the first intermediate in the aqueous cleavage of the Si-H bond of SiH(GeH3)F-H (a cluster model of SiGe) by OH⁻, 3 further explicit waters, etchant at 1 mol/L, associative path; at this point: adduct by ωB97M-V/SMD//B3LYP-D4 -> Si-H WBO (bond to leaving group) 0.89, IAO partial charge of the central Si 0.96 e, q<sub>IAO</sub>(leaving H) -0.20 e, Wiberg bond order of the new Si–O bond 0.52
intermediate in the aqueous oxidation of the Si-H bond of Si(OSiH3)3-H (a cluster model of silicon's native oxide) by H2O2 with HF, 3 further explicit waters, etchant at 1 mol/L, its parts already together, multistep oxidation; at this point: adduct by ωB97M-V/SMD//B3LYP-D4 -> Si-H WBO (bond to leaving group) 0.81, IAO partial charge of the central Si 1.60 e, q<sub>IAO</sub>(leaving H) -0.21 e
intermediate in the aqueous oxidation of the Si-H bond of Si(OSiH3)2(SiH3)-H (a cluster model of silicon's native oxide) by HO2⁻, 3 further explicit waters, etchant at 1 mol/L, multistep oxidation; at this point: adduct by ωB97M-V/SMD//B3LYP-D4 -> Si-H WBO (bond to leaving group) 0.84, IAO partial charge of the central Si 1.23 e, q<sub>IAO</sub>(leaving H) -0.23 e
SiH<sub>2</sub>(GeH<sub>3</sub>)-H in water, bond at the dash intact, prior to any attack by ωB97M-V/SMD//B3LYP-D4 -> Si-H WBO (bond to leaving group) 0.96, IAO partial charge of the central Si 0.43 e, q<sub>IAO</sub>(leaving H) -0.13 e, E<sub>HOMO</sub> -10.049 eV, lowest unoccupied molecular orbital (LUMO) energy (state may be diffuse) 1.314 eV
first transition state in the aqueous cleavage of the Si-H bond of Si(OSiH3)3-H (a cluster model of silicon's native oxide) by water (helped by F⁻), 3 further explicit waters, etchant at 1 mol/L, associative path; at this point: Si-O forms and H transfer by ωB97M-V/SMD//B3LYP-D4 -> Si-H WBO (bond to leaving group) 0.83, IAO partial charge of the central Si 1.61 e, q<sub>IAO</sub>(leaving H) -0.21 e, WBI of the forming Si–O bond 0.38
second transition state in the aqueous cleavage of the Si-H bond of SiH(SiH3)2-H (a cluster model of silicon) by HF, 3 further explicit waters, etchant at 1 mol/L, associative path; at this point: Si-H breaks and H transfer by ωB97M-V/SMD//B3LYP-D4 -> Si-H WBO (bond to leaving group) 0.39, IAO partial charge of the central Si 0.60 e, q<sub>IAO</sub>(leaving H) -0.31 e
first transition state in the aqueous cleavage of the Si-H bond of Si(GeH3)2(SiH3)-H (a cluster model of SiGe) by HF, 3 further explicit waters, etchant at 1 mol/L, associative path; at this point: Si-F forms and 2 H transfers by ωB97M-V/SMD//B3LYP-D4 -> Si-H WBO (bond to leaving group) 0.91, IAO partial charge of the central Si 0.41 e, q<sub>IAO</sub>(leaving H) -0.14 e, WBI of the forming Si–F bond 0.26
second transition state in the aqueous cleavage of the Si-H bond of Si(OSiH3)3-H (a cluster model of silicon's native oxide) by HF, 3 further explicit waters, etchant at 1 mol/L, associative path; at this point: Si-H breaks and 2 H transfers by ωB97M-V/SMD//B3LYP-D4 -> Si-H WBO (bond to leaving group) 0.35, IAO partial charge of the central Si 1.83 e, q<sub>IAO</sub>(leaving H) -0.29 e
first transition state in the aqueous cleavage of the Si-H bond of Si(OSiH3)3-H (a cluster model of silicon's native oxide) by F⁻ with NH4⁺, 3 further explicit waters, etchant at 1 mol/L, its parts already together, associative path; at this point: Si-F forms by ωB97M-V/SMD//B3LYP-D4 -> Si-H WBO (bond to leaving group) 0.83, IAO partial charge of the central Si 1.64 e, q<sub>IAO</sub>(leaving H) -0.21 e, WBI of the forming Si–F bond 0.18
second transition state in the aqueous cleavage of the Si-H bond of Si(OSiH3)(SiH3)2-H (a cluster model of silicon's native oxide) by HF2⁻, 3 further explicit waters, etchant at 1 mol/L, associative path; at this point: Si-F forms, Si-H breaks and H transfer by ωB97M-V/SMD//B3LYP-D4 -> Si-H WBO (bond to leaving group) 0.29, IAO partial charge of the central Si 0.96 e, q<sub>IAO</sub>(leaving H) -0.29 e
second transition state in the aqueous cleavage of the Si-H bond of SiF3-H by OH⁻, 3 further explicit waters, etchant at 1 mol/L, associative path; at this point: Si-O forms, Si-H breaks and 3 H transfers by ωB97M-V/SMD//B3LYP-D4 -> Si-H WBO (bond to leaving group) 0.45, IAO partial charge of the central Si 1.82 e, q<sub>IAO</sub>(leaving H) -0.30 e, WBI of the forming Si–O bond 0.54
second transition state in the aqueous oxidation of the Si-H bond of Si(AsH2)(SiH3)(OH)-H (a cluster model of silicon with arsenic) by HO2⁻, 3 further explicit waters, etchant at 1 mol/L, multistep oxidation; at this point: H-O forms, Si-H breaks and O-O breaks by ωB97M-V/SMD//B3LYP-D4 (remark: probably too high, as this functional overestimates saddles with a long O-O bond) -> Si-H WBO (bond to leaving group) 0.59, IAO partial charge of the central Si 1.04 e, q<sub>IAO</sub>(leaving H) -0.12 e
aqueous Si(GeH3)2(SiH3)-H, before any attack on the bond shown by the dash by ωB97M-V/SMD//B3LYP-D4 -> Si-H WBO (bond to leaving group) 0.96, IAO partial charge of the central Si 0.09 e, q<sub>IAO</sub>(leaving H) -0.10 e, E<sub>HOMO</sub> -9.526 eV, lowest unoccupied molecular orbital (LUMO) energy (state may be diffuse) 1.182 eV
first transition state in the aqueous cleavage of the Si-H bond of SiH-H on an edge of a ten-atom cage cut from silicon and capped with H, as on a (100) face (a cluster model of silicon) by F⁻, 3 further explicit waters, etchant at 1 mol/L, associative path; at this point: Si-F forms by ωB97M-V/SMD//B3LYP-D4 -> Si-H WBO (bond to leaving group) 0.93, IAO partial charge of the central Si 0.42 e, q<sub>IAO</sub>(leaving H) -0.13 e, WBI of the forming Si–F bond 0.16
second transition state in the aqueous cleavage of the Si-H bond of Si(GeH3)(SiH3)2-H (a cluster model of SiGe) by F⁻, 3 further explicit waters, etchant at 1 mol/L, associative path; at this point: Si-H breaks and H transfer by ωB97M-V/SMD//B3LYP-D4 -> Si-H WBO (bond to leaving group) 0.12, IAO partial charge of the central Si 0.54 e, q<sub>IAO</sub>(leaving H) -0.22 e
the first transition state in the aqueous cleavage of the Si-H bond of Si(OH)F2-H by HF2⁻, 3 further explicit waters, etchant at 1 mol/L, associative path; at this point: Si-F forms by ωB97M-V/SMD//B3LYP-D4 -> Si-H WBO (bond to leaving group) 0.84, IAO partial charge of the central Si 1.78 e, q<sub>IAO</sub>(leaving H) -0.22 e, WBI of the forming Si–F bond 0.14
first transition state in the aqueous oxidation of the Si-H bond of SiH2(GeH3)-H (a cluster model of SiGe) by HO2⁻, 3 further explicit waters, etchant at 1 mol/L, multistep oxidation; at this point: Si-O forms by ωB97M-V/SMD//B3LYP-D4 -> Si-H WBO (bond to leaving group) 0.95, IAO partial charge of the central Si 0.47 e, q<sub>IAO</sub>(leaving H) -0.15 e, WBI of the forming Si–O bond 0.12